First-principles data

PET-OMAD-S+D3(BJ) (machine-learned potential) predicts that PS₂ (C2/m) has an atomic volume of 18.8 Å³/atom.